Computed values

DFT-r2SCAN gives neodymium rhodium phosphide (NdRh2P2) (P4/nmm, #129) an ε″ (interband, 0.5 eV) of 45, an ε″ (interband, 0.75 eV) of 34, an ε″ (interband, 1 eV) of 22, an ε″ (interband, 1.25 eV) of 18, an ε″ (interband, 1.5 eV) of 20 and an ε″ (interband, 2 eV) of 17.
DFT-r2SCAN gives intermetallic RhPd3Pt2 (P4/mmm, #123) an ε″ (interband, 0.5 eV) of 134, an ε″ (interband, 0.75 eV) of 79, an ε″ (interband, 1 eV) of 51, an ε″ (interband, 1.25 eV) of 39, an ε″ (interband, 1.5 eV) of 32 and an ε″ (interband, 2 eV) of 21.
DFT-r2SCAN predicts that HoAuPb (F-43m) has an ε″ (interband, 0.5 eV) of 9.0, an ε″ (interband, 0.75 eV) of 11, an ε″ (interband, 1 eV) of 12, an ε″ (interband, 1.25 eV) of 14, an ε″ (interband, 1.5 eV) of 24 and an ε″ (interband, 2 eV) of 32.
r2SCAN+rVV10 gives LaSnOTe2 (P4/nmm, #129) an ε″ (interband, 3 eV) of 6.2 and an ε″ (interband, 5 eV) of 8.4.
DFT-r2SCAN predicts that intermetallic CaNbAl11 (C2/m, #12) has an ε″ (interband, 3 eV) of 20 and an ε″ (interband, 5 eV) of 6.0.
DFT-r2SCAN gives intermetallic LaNi2Cu9 (I41/amd, #141) an ε″ (interband, 0.5 eV) of 102, an ε″ (interband, 0.75 eV) of 51, an ε″ (interband, 1 eV) of 33, an ε″ (interband, 1.25 eV) of 28, an ε″ (interband, 1.5 eV) of 27 and an ε″ (interband, 2 eV) of 19.
DFT-r2SCAN gives intermetallic BaHfIr (P4/nmm, #129) an ε″ (interband, 3 eV) of 6.6 and an ε″ (interband, 5 eV) of 6.2.
DFT-r2SCAN predicts that intermetallic Ba5In3Ga2Sn (P-6m2, #187) has an ε″ (interband, 3 eV) of 15 and an ε″ (interband, 5 eV) of 4.5.
DFT-r2SCAN predicts that intermetallic Sr2Ag2Au4Al (I4/mmm, #139) has an ε″ (interband, 3 eV) of 4.1 and an ε″ (interband, 5 eV) of 4.1.
DFT-r2SCAN predicts that intermetallic Ir2InGa (P4/mmm, #123) has an ε″ (interband, 3 eV) of 11 and an ε″ (interband, 5 eV) of 7.8.
DFT-r2SCAN gives intermetallic MgHfRhIr (F-43m, #216) an ε″ (interband, 0.5 eV) of 121, an ε″ (interband, 0.75 eV) of 78, an ε″ (interband, 1 eV) of 55, an ε″ (interband, 1.25 eV) of 37, an ε″ (interband, 1.5 eV) of 24 and an ε″ (interband, 2 eV) of 10.
DFT-r2SCAN predicts that scandium tantalum niobium carbide (Sc2TaNbC4) (P2/m, #10) has an ε″ (interband, 3 eV) of 9.6 and an ε″ (interband, 5 eV) of 10.
DFT-r2SCAN predicts that Ag (R-3m, #166) has an ε″ (interband, 3 eV) of 0.39 and an ε″ (interband, 5 eV) of 4.0.
DFT-r2SCAN predicts that strontium zirconium palladium antimonide (SrZrPd2Sb2) (P-3m1, #164) has an ε″ (interband, 3 eV) of 14 and an ε″ (interband, 5 eV) of 9.6.
DFT-r2SCAN gives intermetallic Ta6NiRu (Pm-3, #200) an ε″ (interband, 3 eV) of 19 and an ε″ (interband, 5 eV) of 9.5.
DFT-r2SCAN gives calcium ruthenium iridium silicide (Ca2RuIr3Si4) (P-4m2, #115) an ε″ (interband, 3 eV) of 11 and an ε″ (interband, 5 eV) of 6.1.
DFT-r2SCAN gives LiLaTl2 (Fm-3m) an ε″ (interband, 3 eV) of 8.5 and an ε″ (interband, 5 eV) of 3.0.
DFT-r2SCAN predicts that Am2O2Se (P-3m1, #164) has an ε″ (interband, 0.5 eV) of 15, an ε″ (interband, 0.75 eV) of 10, an ε″ (interband, 1 eV) of 10, an ε″ (interband, 1.25 eV) of 4.8, an ε″ (interband, 1.5 eV) of 3.5 and an ε″ (interband, 2 eV) of 0.08.
DFT-r2SCAN predicts that Sc2Pd4GaAl (P4/mmm) has an ε″ (interband, 0.5 eV) of 37, an ε″ (interband, 0.75 eV) of 22, an ε″ (interband, 1 eV) of 22, an ε″ (interband, 1.25 eV) of 29, an ε″ (interband, 1.5 eV) of 14 and an ε″ (interband, 2 eV) of 5.8.
DFT-r2SCAN gives intermetallic Ca5Ag4Au (P4/mmm, #123) an ε″ (interband, 3 eV) of 3.9 and an ε″ (interband, 5 eV) of 3.1.
DFT-r2SCAN gives lanthanum platinum aluminum germanide (LaPtAlGe2) (I4mm, #107) an ε″ (interband, 3 eV) of 16 and an ε″ (interband, 5 eV) of 7.7.
DFT-r2SCAN gives Ni3Bi2 (Ibam) an ε″ (interband, 0.5 eV) of 63, an ε″ (interband, 0.75 eV) of 41, an ε″ (interband, 1 eV) of 31, an ε″ (interband, 1.25 eV) of 23, an ε″ (interband, 1.5 eV) of 20 and an ε″ (interband, 2 eV) of 16.
DFT-r2SCAN gives intermetallic EuAuCd (Pnma, #62) an ε″ (interband, 3 eV) of 7.5 and an ε″ (interband, 5 eV) of 5.4.
DFT-r2SCAN predicts that intermetallic Sc2MoRh9 (P4/mmm, #123) has an ε″ (interband, 0.5 eV) of 75, an ε″ (interband, 0.75 eV) of 63, an ε″ (interband, 1 eV) of 65, an ε″ (interband, 1.25 eV) of 61, an ε″ (interband, 1.5 eV) of 50 and an ε″ (interband, 2 eV) of 36.